## O vacancy with added 2 H near the interface of SiO2 on Si(001) (model 3), 0.4 Å into the amorphous SiO2 from interface 1
HSE06 results
remark: one site in one model; shallow levels aren't counted
stable charge state throughout the Si band gap: 0.00 e

## V_O + S near the Si$_4$O$_5$N$_2$/Si(001) interface, 0.3 Å into the amorphous Si4O5N2 from interface 1
r2SCAN results
remark: one site in one model; shallow levels aren't counted
stable charge state throughout the Si band gap: 0.00 e

## Si dangling bond backed by two Si and one O, with the dangling-bond Si swapped for Sb, near the HfO$_2$ interface on Si(001), 0.6 Å into the Si from interface 2, the lower (001) face of Si against HfO2
r2SCAN results
remark: one site in one model; shallow levels aren't counted
stable charge state throughout the Si band gap: 0.00 e

## interstitial oxygen near the interface between Si$_2$N$_2$O and Si(001), 2.6 Å into the amorphous Si2N2O from interface 2, bonded to 3 Si at charge 0, bonded to 3 Si at charge -2
HSE06 results
remark: one site in one model; shallow levels aren't counted
stable charge state throughout the Si band gap: 0.00 e

## interstitial K near the interface of HfO2/SiO2 on Si(001) (model 2), 3.2 Å into the amorphous SiO2 from interface 4, the lower (001) face of Si against SiO2, bonded to 5 O at charge +1
TASK results
remark: one site in one model; shallow levels aren't counted
stable charge state throughout the Si band gap: 1 e